First-principles data

compound; symmetry; case; functional; remark; result; measured
BeCu₂SiTe₄; No. 121; Mn_{Cu}, 1 out of 8; r2SCAN; doubtful: the moment doesn't fit the electron count, so bands are partly filled on this k-mesh; "net spin moment of the cell 4.497 μB; largest spin moment on one atom 4.311 μB"; -
LuCuZnAs2; P3m1; (11-20) surface, 6.0 Å film; r2SCAN; -; calculated smallest direct gap 0.599 eV; -
Ru2CoAg; P3m1; -; MACE-MPA-0 (machine-learned potential); without LO-TO splitting; highest zone-center phonon 200 cm⁻¹; -
Ti₃In; No. 225; V_{Ti}× (next to 8 Ti), supercell of 32 atoms; r2SCAN; -; "mean outward shift of the defect site's first shell of neighbours -0.147 Å; largest shift of a host atom 0.147 Å"; -
InGa₂Al₅As₈; No. 8; B_{Al} (site 1 of 5), 1 out of 10; r2SCAN+D3(BJ)-ATM; -; substitution energy 2.33 eV; -
TiVFeCo; No. 216; Sc_{Ti}, 1 out of 8; r2SCAN; doubtful; substitution energy 0.57 eV; -
Mn₂Ni₄Zn₃; No. 12; -; HSEsol; -; magnetic moment 1.06 μB per atom; -
LiMnIrO₆(112̄0); No. 149; film thickness 7.5 Å; PBEsol; -; "density of states within about 0.2 eV of the Fermi level 0.383 states/eV per atom; spin polarisation near the Fermi level 77.70 %; largest spin moment on one atom 2.223 μB"; -
VO₂(R); -; (101) surface plane, film thickness 4.8 Å; r2SCAN; -; work function 5.36 eV; VO2 (P21/c): work function 4.81 eV
CaNbIr₂Al; No. 22; -; r2SCAN+SOC; -; density of states within about 0.4 eV of the Fermi level 0.654 states/eV per atom; -
Sc4CSn2; I4/mmm; (001) surface, 7.4 Å film; PET-MAD-S 1.6 (machine-learned potential); -; surface energy 0.78 J/m²; -
ZrPtSi; No. 157; Bi_{Si} (next to 3 Pt and 6 Zr), 1 out of 9; PBEsol; -; substitution energy 2.80 eV; -
Hf₂Nb₂S₇Te; No. 8; N_{S} (site 2 of 7), 1 out of 14; r2SCAN+D3(BJ)-ATM+SOC; -; density of states within about 0.4 eV of the Fermi level 0.384 states/eV per atom; -
Ti8Al7Ge; Immm; close pair; HISS; -; density of states within about 0.4 eV of the Fermi level 0.474 states/eV per atom; -
PdPt₅Sn₈; No. 10; -; MACE-MPA-0 (machine-learned potential); -; formation energy -0.51 eV per atom; -
Pd₂Sn; No. 62; -; r2SCAN; -; formation energy -0.53 eV per atom; -
LaAgGeTe₃; No. 11; V_{Te}× (next to 1 Ag, 2 Ge and 3 La), supercell size: 24 atoms, reference: pure elements; optB88-vdW; doubtful: it includes the strain energy of another functional's geometry; formation energy 2.29 eV; -
Co₃PtAl₄; No. 229; -; r2SCAN; -; "density of states within about 0.4 eV of the Fermi level 0.351 states/eV per atom; spin polarisation near the Fermi level 27.45 %; shear modulus (Hill average) 101.7 GPa; Young's modulus (Hill average) 256.8 GPa; largest spin moment on one atom 0.796 μB; energy of mixing from CoAl and PtAl in the Pm-3m structure 1.877 meV/atom"; -
CoAg₂Al₂(110); No. 107; film thickness 14.6 Å; PBEsol; -; magnetic moment 0.06 μB per atom; -
UCuGa(112̄0); No. 194; film thickness 9.1 Å; PBEsol; -; work function 3.94 eV; -
Na3SbCo2O6; C2/m; (010) surface, 4.5 Å film; r2SCAN+rVV10; doubtful: the run may have ended in a false, metastable or unconverged electronic or spin state; electron affinity 3.09 eV; -
SrTeV₂O₈; No. 12; -; SCAN0; -; median energy of the optical transitions 7.945 eV; -
MnP-type ZrTe(110); No. 62; film thickness 6.7 Å; HSE06; doubtful: the cells may differ in a second way, such as a distortion that only some of them made, so their differences needn't come from the stated change; work function 3.65 eV; -
TiAuAl₂; No. 123; Zr_{Ti}, 8.33% Zr substitution; HISS; -; density of states within about 0.4 eV of the Fermi level 0.345 states/eV per atom; -
Sr₃Ag₂Zn₂P₄; No. 164; Te_{P} (3-fold site), 1 out of 12; HSE06; -; density of states within about 0.4 eV of the Fermi level 0.206 states/eV per atom; -
LiCdBO₃(110); No. 2; film thickness 8.8 Å; HSE06; -; ionization energy 6.26 eV; -
LiScTi₂O₆; No. 146; Li_{Sc}×, supercell of 40 atoms; DSH; -; "calculated widest gap near the Fermi level 2.942 eV; calculated gap between filled and empty levels 1.890 eV; net spin moment of the cell 2 μB; largest spin moment on one atom 0.624 μB"; -
Sc₃Ru₂Pt; No. 164; V_{Pt}×, supercell size: 36 atoms, reference: pure elements; r2SCAN-L; doubtful: it includes the strain energy of another functional's geometry; formation energy 3.44 eV; -
Ag₆ZnGa; No. 123; Ge_{Ga}, 1 out of 4; LDA; -; density of states within about 0.4 eV of the Fermi level 0.307 states/eV per atom; -
Ba₄Ag₈SnBiAs₆; No. 121; -; optPBE-vdW; doubtful; density of states within about 0.4 eV of the Fermi level 0.327 states/eV per atom; -
Hf₃Rh₃Ni₂B; No. 189; Ni_{Hf}×, supercell size: 27 atoms, reference: pure elements; LDA; doubtful: it includes the strain energy of another functional's geometry; formation energy 2.74 eV; -
Sc8P4SeS3; Fmm2; -; r2SCAN; -; calculated band gap 0.00 eV; -